Calculated properties

| Crystal | System | Theory | Remark | Result |
|---|---|---|---|---|
| uncoated wurtzite-phase ZnO (10-10) | ordered monolayer of the thiol C6H5F9S (R-SH → RS* + H*, R = 1H,1H,2H,2H-perfluorohexyl, H* on a surface anion) | rev-vdW-DF2 | this kind of calculation missed its lab check | grafting density giving the lowest per-molecule energy (of 1.99, 2.39 and 2.98) 1.99 molecules/nm² |
| bare (110)-oriented NiAl surface | ordered monolayer of the amine C8H19N (R-NH2 → RNH2*, R = octyl) | optB88-vdW on rev-vdW-DF2 geometries | this kind of calculation missed its lab check | packing density with the lower energy per molecule (3.46 vs. 4.33) 3.46 molecules/nm² |
| pristine Cu(100) | ordered monolayer of the sulfonic acid C4H10O3S (R-SO3H → RSO3* + ½ H2, R = butyl) | optB88-vdW on rev-vdW-DF2 geometries | this kind of calculation missed its lab check | grafting density giving the lowest per-molecule energy (of 3.94, 4.51 and 5.26) 4.51 molecules/nm² |
| bare (110)-oriented RuAl surface | ordered monolayer of the carboxylic acid C13H23F3O2 (R-COOH → RCOO* + ½ H2, R = 12,12,12-trifluorododecyl) | rev-vdW-DF2 | this kind of calculation missed its lab check; r2SCAN+rVV10's magnetism here may be an artefact | packing density with the lower energy per molecule (3.19 vs. 3.99) 3.99 molecules/nm² |